DFT results

bare NiAl(110) surface, C atom (bonded to H, 2 C and Mg; one of 5 alike) of adsorbed MgCp2 (with a ligand detached from its metal), adsorption density 1.08 nm⁻² by PBEsol ΔSCF on r²SCAN+rVV10 geometries (remark: not checked against measurements; partly dissociated, with a bond stretched by over 18%) -> core-level C 1s binding-energy shift (relative to C bonded to H, 2 C and Mg in gaseous MgCp2, after adding the adsorbate-free surface's work function) -0.99 eV
AlN(0001) surface with three F atoms per four surface Al atoms, C atom (bonded to 2 H, C and Zn, and to Al of the surface; C-C 1.55 Å, C-Zn 1.98 Å, C-surface Al 2.27 Å) of intact adsorbed ZnEt2, adsorption density 1.00 nm⁻² by PBEsol ΔSCF on r²SCAN+rVV10 geometries (remark: not checked against measurements; the slab has an unscreened polarization field; at best metastable, as a reacted form is lower; a bond of the surface opens) -> C 1s BE shift from C bonded to 2 H, C and Zn in gaseous ZnEt2 1.45 eV